DFT results

Compound & Space group & Functional & Result \\
\hline
Li₂Sn(OH)₆ & P2₁/c & r²SCAN & field gradient Vzz (Li) 0.129 ×10²¹ V/m²; field gradient's asymmetry (Li) 0.61; quadrupole coupling size (Li) 0.124 MHz; highest NQR line (Li) 0.066 MHz; field gradient Vzz (Sn) 3.48 ×10²¹ V/m²; field gradient's asymmetry (Sn) 0.36 \\
MnSn₂TeO₈ & Cmmm & r2SCAN+U & field gradient Vzz (Te) 11.6 ×10²¹ V/m²; field gradient's asymmetry (Te) 0.16 \\
LaY2Mg9 & R-3m & r²SCAN & field gradient Vzz (La) -3.31 ×10²¹ V/m²; field gradient's asymmetry (La) 0.00; quadrupole coupling size (La) 16.5 MHz; highest NQR line (La) 3.54 MHz \\
RbPaN₂ & R3̄m & r²SCAN & field gradient Vzz (N) 2.01 ×10²¹ V/m²; field gradient's asymmetry (N) 0.00; quadrupole coupling size (N) 0.995 MHz; highest NQR line (N) 0.746 MHz \\
CuNiRhF₆ & P4₂nm & r2SCAN+U & field gradient Vzz (Cu) 6.37 ×10²¹ V/m²; field gradient's asymmetry (Cu) 0.23; quadrupole coupling size (Cu) 33.9 MHz; highest NQR line (Cu) 17.1 MHz; field gradient Vzz (Ni) -2.64 ×10²¹ V/m²; field gradient's asymmetry (Ni) 0.05 \\
BaSrIr2N2 & P-4m2 & r²SCAN & field gradient Vzz (Ba) -15.8 ×10²¹ V/m²; field gradient's asymmetry (Ba) 0.00; quadrupole coupling size (Ba) 90.0 MHz; highest NQR line (Ba) 45.0 MHz; field gradient Vzz (Sr) -4.26 ×10²¹ V/m²; field gradient's asymmetry (Sr) 0.00 \\
Rb₂Sn(OH)₆ & R3̄ & r²SCAN & field gradient Vzz (Rb) -2.32 ×10²¹ V/m²; field gradient's asymmetry (Rb) 0.00; quadrupole coupling size (Rb) 7.49 MHz; highest NQR line (Rb) 3.74 MHz; field gradient Vzz (Sn) -3.01 ×10²¹ V/m²; field gradient's asymmetry (Sn) 0.00 \\
CoNiPd2 & P4/mmm & r²SCAN & field gradient Vzz (Co) -4.50 ×10²¹ V/m²; field gradient's asymmetry (Co) 0.00; quadrupole coupling size (Co) 45.7 MHz; highest NQR line (Co) 9.79 MHz; field gradient Vzz (Ni) -0.18 ×10²¹ V/m²; field gradient's asymmetry (Ni) 0.00 \\